Calculated properties

| crystal | space group | case | method | work function [eV] |
|---|---|---|---|---|
| SrPt2Ge2 | P21/c | (30-2) surface | DFT (r2SCAN) | 3.84 |
| Si₁₂C₁₃P(3 2 0) | I-4 | - | DFT (r2SCAN) | 4.75 |
| Sc₂WB₆(30-32) | P6/mmm | - | DFT (r2SCAN) | 4.08 |
| MgMnB₄(1 0 1) | Pbam | - | DFT (r2SCAN) | 4.21 |
| InPb₂Bi(1 1 1) | P4/mmm | - | r2SCAN+rVV10 | 4.03 |
| Ra₂Pb(1 1 1) | Fm-3m | - | DFT (r2SCAN) | 1.98 |
| NdNi₂Sb₂(1 0 3) | I4/mmm | non-spin-polarized | DFT (r2SCAN) | 3.99 |
| Hf₆Al₇(11-26) | R-3m | - | DFT (r2SCAN) | 4.12 |
| V4CAs3 | P63/mmc | (10-12) surface | DFT (r2SCAN) | 4.56 |
| Nb₃Ag(1 1 0) | P4/mmm | - | r2SCAN+rVV10 | 4.52 |
| YB₂C₃(0 4 1) | Cmmm | - | DFT (r2SCAN) | 4.00 |
| Y₂InBi₃(0001) | P-3m1 | - | DFT (r2SCAN) | 4.54 |
| Pt₃Ga₂(0001) | R-3 | - | DFT (PBEsol) | 5.01 |
| perovskite calcium ferrate(IV) | Pnma | (1 0 0) facet | DFT (r2SCAN) | 5.80 |
| TiAl₉(0 1 0) | Cmmm | - | DFT (r2SCAN) | 4.44 |
| Pt10Zn7Ga3 | Pmm2 | (120) surface | DFT (r2SCAN) | 4.97 |